Computed values

Ni4Zn, (110) film, about 12 Å thick ({210} on the underlying cubic axes), with Pt for the outermost Ni; HISS; calculated electronic band gap: 0.00 eV
RhPt2CuAl8 (space group P422, #89), Zn substitutional on Al, 1 out of 16; r²SCAN (remark: doubtful: it includes the strain energy of another functional's geometry); energy of substitution: 0.51 eV
Pd3Ni4 (space group R3m, #160), Mn substitutional on Ni (site 4 of 4), 25% Mn substitution; PBEsol; spin polarisation near the Fermi level: -37.60 %
CuPtSb (space group Cmce), (010) surface, 12.0 Å film; HSE12s; workfunction: 4.87 eV
Ti3Ag2Al (space group P4/mmm, #123); GAM; magnetization M: 0.11 μ_B/atom
Zr6MnIn2 (space group P-62m, #189); PET-OMat-S (machine-learned potential); stiffness matrix element C44: 49.39 GPa; ν (Hill average): 0.304; aggregate compressional wave velocity VP: 4.551 km/s; transverse acoustic velocity vT in polycrystalline form: 2.414 km/s; Debye temperature from elastic constants: 287.9 K
BaPt4Ge12 (space group Im-3), Al substituting for Pt, 1 in 8; r2SCAN+SOC; average DOS within approximately ±0.4 eV of the Fermi level: 0.441 states/eV per atom
Li, thin (0001)-oriented layer, around 15 angstroms thick, outermost lithium swapped out for manganese; LDA (VWN); calculated electronic band gap: 0.00 eV
M-type GdTaO4 (space group C2/c), Al substituting for Ta, 1 in 4; PBEsol; energy of substitution: 5.47 eV
Bi4Ge3O12 (space group I-43d), Ag substituting for Ge, 1 in 6; r²SCAN; energy of substitution: 7.89 eV
AuCoF6, Ni substitutional on Co in a sheet, 1 out of 4; HSEsol; EA: 6.91 eV
ZrVI6 (space group P-31m, #162), neutral missing I atom, 24 atoms/cell; B1WC (remark: not the ground state); calculated HOMO-LUMO energy gap ΔEHL: 0.842 eV; total magnetization of the cell: 8 μB; maximum local spin moment: 2.575 μB